DFT results

VAlTe₂O₈ (space group P2₁/c); r2SCAN+rVV10; formation energy: -2.02 eV per atom
SrW0.5Mo0.5O4 (space group I41/a), random alloy; r²SCAN; formation energy: -2.83 eV per atom
Al1.25Co0.75O3 (space group R-3c), random alloy; r²SCAN; formation energy: -2.54 eV per atom
PtBa₄P (space group P2/m); r2SCAN+rVV10; formation energy: -0.81 eV per atom
(Gd₀.₁₂₅La₀.₈₇₅)₂Sn₂O₇ (space group Fd3̄m), random solid solution; r²SCAN; formation energy: -2.81 eV per atom
V₂Zn₄O₉ (space group P2₁); r²SCAN; formation energy: -2.07 eV per atom
Y0.967Ru0.033N (space group Fm-3m), random alloy; r²SCAN; formation energy: -1.87 eV per atom
Gd1.5Y0.5BiO2 (space group I4/mmm), random alloy; r²SCAN; formation energy: -2.88 eV per atom